First-principles data

Compound, Symmetry, Theory, Result
Sc4Te4Se, "C2/m, #12", r²SCAN+rVV10, 3d-projected electron count per Sc site in the occupied bands 1.9; occupied Sc 3d band centre relative to EF -3.06 eV; 5s-projected electron count per Te site in the occupied bands 1.8; occupied Te 5s band centre relative to EF -11.97 eV; 5p-projected electron count per Te site in the occupied bands 4.6; occupied Te 5p band centre relative to EF -3.53 eV
CuNiS2O8, "P2_1/c, #14", r²SCAN+U, shear elastic modulus 46.0 GPa; E-modulus 115 GPa; negative ratio of transverse to axial strain 0.25; density 3.86 g/cc; bulk modulus under hydrostatic loading 70.2 GPa; universal anisotropy index A^U 0.63
Pb3Zr5O, "P6_3/mcm, #193", DFT-r2SCAN, Zr-4d N(EF) per eV per Zr atom 0.96; Pb-6s N(EF) per eV per Pb atom 0.009; Pb-6p N(EF) per eV per Pb atom 0.10; O-2p N(EF) per eV per O atom 0.11
SnCr4Te8, "R-3m, #166", r²SCAN+rVV10, plasma frequency 2.32 eV; Fermi velocity vF (rms) 4.11 ×10⁵ m/s; resistivity–mean free path product (ρλ) 41.9 ×10⁻¹⁶ Ω m²; lowest plasma frequency ωp 1.51 eV; maximum plasma energy ħω_p 2.64 eV; ρλ product along the best axis 33.1 ×10⁻¹⁶ Ω m²